Calculated properties

compound	space group	case	functional	volume per atom [Å^3/atom]
GeSi$_{3}$	P$\bar{4}$m2	P = 0.5 GPa	DFT-PBEsol	20.5